We ran CCSD(T)//PBE0-D3(BJ) on the gas-phase reaction SbH2(NEt2) → SbH + HNEt2 (remark: not checked against measurements; the products need a change of spin) and found that its activation enthalpy at 298 K (one step) is 156.0 kJ/mol.
We ran scalar-relativistic r2SCAN on an isolated neutral Ca–Tc atom pair (lowest electronic state identified) and found that its highest occupied orbital energy (1.2 Å apart) is -4.79 eV, its highest occupied orbital energy (1.3 Å apart) is -4.38 eV, its highest occupied orbital energy (1.4 Å apart) is -3.63 eV, its highest occupied orbital energy (1.5 Å apart) is -3.11 eV, its highest occupied orbital energy (1.6 Å apart) is -2.76 eV and its highest occupied orbital energy (1.8 Å apart) is -3.31 eV.
We ran CCSD(T)//PBE0-D3(BJ) on the gas-phase reaction La(nPr)3 → LaH(nPr)2 + propene (remark: not checked against measurements) and found that its reaction enthalpy at 298 K is 111.6 kJ/mol.
When a C atom (in C5H7O2; bonded to O and 2 C; one of 2 alike) of reacted acetylacetone (enol) (split into C5H7O2 (on Si) and H (on O)) on amorphous SiO2 after drying, with 1.4 free OH/nm² and exposed, strained Si centers (θ = 0.69 nm⁻²) is calculated with HSE06 ΔSCF on r2SCAN+rVV10 geometries (remark: its lab check passed, but had no case like this; one small patch, and a learned potential made the glass; the surface is metastable, as it has a lower form; other products may be lower; less sure, as electrons probably drifted into a level that the hole pulls down), the core-level C 1s binding energy (from the vacuum level of the adsorbate-free surface, calibrated to one measured line) is 293.89 eV.
We ran ωB97M-V//ωB97X-D3(BJ) on gaseous Ir(EtCp) (name: (ethylcyclopentadienyl)iridium) and found that its change in the cation's energy on relaxing from the neutral's geometry is -0.29 eV and its change in the anion's energy on relaxing from the neutral's geometry is -0.12 eV.
When the reaction Hf(NMe2)4 → C8H23HfN4* + H* (by C-H scission; Hf(NMe2)4 = tetrakis(dimethylamido)hafnium) at a full inhibitor layer of acetylacetone (enol) (bound by Hacac → C5H7O2* + ½ H2; 2.7 per nm²), less one molecule per cell, on bare Cu(111) (1.48 nm² cell, gas at 10 Pa) is calculated with transition-state theory on r2SCAN+rVV10 (remark: not checked against measurements; the inhibitors move aside, over an unknown barrier; with estimated vibrations), the log10 of the prefactor of the reaction from the adsorbed state in s⁻¹ (250 °C) is 13.1 and the log10 of the rate constant of the reaction from the adsorbed state in s⁻¹ (250 °C) is 1.8.
When W on Al's site in α-AlF3 in R-3c (with the pure elements as reservoirs) is calculated with HSE (remark: a hybrid suits this metal reservoir poorly; not checked against measurements), the formation energy with Fermi level in mid gap is 6.85 eV, the most stable charge with Fermi level in mid gap is 1 e, the formation energy with Fermi level at valence band top (charge +3) is -3.42 eV, the formation energy with Fermi level at valence band top (charge +2) is -1.79 eV, the formation energy with Fermi level at valence band top (charge +1) is 1.58 eV and the formation energy with Fermi level at valence band top (charge 0) is 7.16 eV.
We ran B3LYP-D4/C-PCM on the second intermediate in the aqueous cleavage of the Si-O bond of Si(OH)3-OSiH3 (a cluster model of SiO2) by water (helped by HF) (3 further explicit waters, etchant at 1 mol/L, associative path; at this point: adduct) and found that its Si-O distance (bond to the leaving group) is 1.754 Å.
We ran B2GP-PLYP-D3(BJ)//ωB97X-D3(BJ) on gas-phase ZnH(NH2) fragmentation yielding ZnH and NH2 (remark: not checked against measurements) and found that its bond dissociation energy at 0 K is 3.60 eV.
When Cl substituting for Ni at the coincidence interface of Si-terminated NiSi2(111) with Ti-terminated TiN(111) (one solute atom per 0.88 nm², matched at 7:12 surface cells, rotated by 10.9°, TiN strained by -2.8% and -2.8%) is calculated with r²SCAN (remark: not checked against measurements; an idealized interface, with no sites tried inside the TiN; the solute relaxes over 1 Å off that site), the segregation energy from a substitutional site in bulk NiSi2 (negative if bound) (most stable site) is -3.08 eV.
We ran GGA-PBEsol on HfO2 in the antipolar Pbca structure, dual-substituted on the cation sublattice with 12.5% Y and 12.5% Nb (zero pressure, one Hf24Y4Nb4O64 SQS) (remark: not checked against measurements) and found that its energy relative to the polar Pca21 phase is -12.0 meV per formula unit.
We ran r²SCAN on the W_Mo substitutional defect at the (112) symmetric [1-10]-tilt grain boundary in C11b MoSi2 (0.82 nm² per solute atom) (remark: not checked against measurements) and found that its Rice-Wang change in the work of separation per solute atom (negative if embrittling) (solute left where the cleavage finds it) is 0.10 eV, its change in the work of separation per area (solute left where the cleavage finds it) is 0.02 J/m² and its free-surface segregation energy from a substitutional site in bulk MoSi2 (negative if bound) (solute left where the cleavage finds it) is 0.08 eV.
We ran RPBE on rescaled r2SCAN cells on a-Mo36Si18N46 (non-spin-polarized) (remark: not checked against measurements; a learned potential made the glass) and found that its density is 6.41 g/cm³.
When wurtzite AlN with 4.17% Sb on the cation sublattice (zero pressure, one Al46Sb2N48 SQS) is calculated with r2SCAN+rVV10, the mean Bader charge of Al is 2.50 e, the mean Bader charge of Sb is 1.48 e and the mean Bader charge of N is -2.46 e.
When the reaction Rh(acac)(cod)* → Rh(CH3C(O)CHC(CH2)O)(cod)* + H* on Rh(111) precovered with 2.5 CH3 per nm² (1.57 nm² cell, acac: acetylacetonate, cod: 1,5-cyclooctadiene) is calculated with harmonic transition-state theory on optB88-vdW//rev-vdW-DF2 (remark: the same calculation in rev-vdW-DF2 missed its lab check on clean surfaces' barriers; the search may have missed a lower arrangement of the layer; any barrier to entering the layer is left out; may be too fast, as any rise to the separated fragments isn't counted), the log10 of the reaction probability per collision from the gas (300 °C, if the layer doesn't block it) is 0.0.
When As on S's site in 3R-MoS2 in R3m (on the 3a site with 3 Mo neighbours at a mean 2.40 Å, in the growth that favours it most, with chemical potentials relative to the elements of -0.19 eV for As and -1.23 eV for S) is calculated with r2SCAN+rVV10 with HSE06 band edges (remark: not checked against measurements), the formation energy with Fermi level at valence band top (charge -1) is 1.04 eV and the formation energy with Fermi level in mid gap is 0.33 eV.
We ran r²SCAN on the Li_Zn-H_i associate in InGaZnO4 in P2/m, No. 10 (Ga and Zn arranged in rows, defect of C1 symmetry in the 0 charge state) and found that its bond length H-O (at the defect) is 0.999 Å, its distance H···O (to the nearest acceptor that the defect's H faces) is 1.682 Å, its bond length Li-H (at the defect) is 1.821 Å and its net spin moment is 0 μB.
When gaseous IrCl(PF3)2 (name: chlorobis(trifluorophosphine)iridium) is calculated with ωB97M-V//ωB97X-D3(BJ), the Ir 5d share of the extra electron's orbital in the relaxed anion is 42 %, the P 3s share of the extra electron's orbital in the relaxed anion is 18 %, the P 3p share of the extra electron's orbital in the relaxed anion is 15 %, the Cl 3p share of the extra electron's orbital in the relaxed anion is 9 %, the F 2p share of the extra electron's orbital in the relaxed anion is 7 % and the share of the extra electron's orbital in the relaxed anion that lies outside the free atoms' occupied shells is 8 %.
We ran RPBE on a single Ru adatom on Mg(0001) (remark: the same calculation in r2SCAN+rVV10 missed its lab check on barriers; the adatom is metastable, as it's lower once it enters or rearranges the surface; functionals disagree on its spin) and found that its hopping diffusion barrier in the easiest direction is 0.133 eV and its barrier for exchange with a surface atom is 0.099 eV.
When an O atom (bonded to 1 In, 2 Ga and 1 Zn; 3.35 Å from the defect) at an O vacancy (charge 0; the missing O was bonded to 1 In, 2 Ga and 1 Zn; nearest metals Ga at 1.6 Å, In at 1.7 Å, Ga at 2.1 Å, Zn at 2.5 Å and Zn at 3.6 Å) in amorphous In-Ga-Zn oxide (In:Ga:Zn = 1:2:1) is calculated with r²SCAN (remark: such values missed their lab check; a learned potential made the glass; the sign means little, as η is near 1), the quadrupole coupling C_Q of ¹⁷O is -1.91 MHz and the field-gradient asymmetry η is 0.91.
When a vacuum-separated HfO2 (110) slab containing 4 cation planes and constructed from the tetragonal structure (space group P42/nmc) (Miller indices referred to a 3.6 × 3.6 × 5.2 Å cell, 2 H2O adsorbed per 26 Å² surface cell on each side) is calculated with r2SCAN on r2SCAN+rVV10 geometries (remark: not checked against measurements; sensitive to the arrangement of H), the magnitude of the difference between its faces' vacuum levels is 0.00 eV.
We ran r2SCAN on HSE06 geometries on H_i in GaAs (charge 0, spin 1/2, about C3v symmetry, nucleus: Ga with 4 As at 2.44 to 2.46 Å, 5.86 Å from the atom with the most spin, mean of 3 alike) (remark: this charge is never the stable one; the isotropic part lacks core polarization; in a test radical the isotropic part was over 25% off the all-electron value) and found that its isotropic ⁶⁹Ga hyperfine coupling a is 101 MHz and its axial ⁶⁹Ga hyperfine coupling b (A∥ = a + 2b) is 3.12 MHz.
When P_Se in cristobalite-like GeSe2 in I-42d, No. 122 is calculated with G₀W₀@r2SCAN + r2SCAN+rVV10 relaxation energies (remark: not converged with the cell's size; not checked against measurements), the transition level above valence band (+1/0) is 0.61 eV and the transition level above valence band (0/-1) is 1.29 eV.
When the dissociation of SiOClBr⁻ into SiOBr and Cl⁻ in the gas phase is calculated with ωB97M-V//ωB97X-D3(BJ) (remark: not checked against measurements), the dissociation energy at 0 K is 2.54 eV.
When a Zn atom (bonded to 5 O; 3.95 Å from the defect) at an O vacancy (charge +2; the missing O was bonded to 1 In and 3 Zn; nearest metals Zn at 1.9 Å, In at 2.6 Å, Zn at 2.7 Å, Zn at 2.7 Å and Zn at 3.1 Å) in amorphous In-Zn oxide (In:Zn = 1:3) is calculated with r²SCAN (remark: such values missed their lab check; a learned potential made the glass; the sign means little, as η is near 1), the quadrupole coupling C_Q of ⁶⁷Zn is 18.1 MHz and the field-gradient asymmetry η is 0.96.
When an N atom (bonded to 3 H, and to Ir of the surface) of intact adsorbed NH3 on Ir(111) surface with a 1/4 ML (2×2) oxygen overlayer in fcc hollow sites (θ = 0.98 nm⁻²) is calculated with r2SCAN ΔSCF on r2SCAN+rVV10 geometries (remark: not checked against measurements), the core-level N 1s binding-energy shift (relative to N bonded to 3 H in gaseous NH3, after adding the adsorbate-free surface's work function) is 0.39 eV, the initial-state part of the N 1s shift (relative to N bonded to 3 H in gaseous NH3, after adding the adsorbate-free surface's work function) is 3.78 eV and the final-state (screening) part of the N 1s shift (relative to N bonded to 3 H in gaseous NH3, after adding the adsorbate-free surface's work function) is -3.39 eV.
When arsenic incorporated at one Si lattice site 4.5 Å beneath the IrSi(011) surface (Si-terminated) (lattice parameters b < a < c) is calculated with RPBE on rescaled rev-vdW-DF2 geometries (remark: the same calculation in rev-vdW-DF2 missed its lab check on pure metals; a whole plane shifted sideways, so it may depend on the slab's size), the substitution energy (As taken from gaseous AsH3 minus 3/2 H2, Si returned to solid Si) is 0.61 eV.
When 2H-MoSe2:As (P63/mmc, [As] = 3.2×10²⁰ cm⁻³, 1% of Se sites) (neutral dopants periodically arranged in the layered bulk, cell fixed to the undoped r2SCAN+rVV10 one, spin-orbit interaction omitted) is calculated with TASK on r2SCAN+rVV10 geometries (remark: not checked against measurements), the Fermi level below the valence band edge (undoped host with as many holes in rigid bands) is 0.190 eV and the density of states at the Fermi level (undoped host with as many holes in rigid bands) is 2.6e+21 per eV per cm³.
We ran DD-RSH-CAM on C on Hf's site in HfZrO4 in Cmmm (remark: the carriers may be the host's own; a charge may not be stable) and found that its transition level above valence band (+4/+1) is 1.66 eV and its transition level below conduction band (+4/+1) is 4.79 eV.
When the reaction PH3(g) + H* → PH2* + H2(g) (exchange with a surface group; the molecule's H atom bonds to the surface group's H atom, and the rest of the molecule stays on the surface) at a surface P atom on H-covered In0.5Ga0.5P(001)-2×2 (one H on each dimer, 1.28 nm² cell) is calculated with HSE06-D3(BJ)//r2SCAN+rVV10 (remark: not checked against measurements; one random arrangement of the alloy), the activation barrier (from the adsorbed state) is 1.80 eV, the transition-state energy (relative to the separated reactants) is 1.32 eV, the reverse barrier (from the adsorbed products) is 0.87 eV and the overall barrier (largest rise from any state to a later one, desorption included) is 1.80 eV.
We ran RPBE on r2SCAN+rVV10 geometries on a ferroelectric Pca2_1 Hf0.5Zr0.5O2(111) film sandwiched between Ru(0001) electrodes under short-circuit conditions (6 cation planes thick, ordered alloy, hcp Ru strained to fit the film, abrupt single-domain model, polarization counted from cubic fluorite, with 1/2 O removed and 1/2 N added for each outermost cation at its top interface, polarized toward the top interface) (remark: not checked against measurements; includes any change in the interface's reconstruction) and found that its energy change from the stoichiometric interface (relative to O2 and N2 at 0 K, uncorrected) is 2.00 eV per O replaced.
When the aqueous cleavage of the Si-Ge bond of SiH2(GeH3)-GeH3 (a cluster model of SiGe) by HF2⁻ with NH4⁺ (3 further explicit waters, etchant at 1 mol/L, its parts already together, associative path) is calculated with PBE0-D3(BJ)/SMD//B3LYP-D4 (remark: this method missed its lab check; in ωB97M-V/SMD it lies below a neighboring minimum, so is no barrier from that side), the Gibbs energy of the fourth transition state relative to the separated reactants (H transfer, 25 °C) is 83.7 kJ/mol.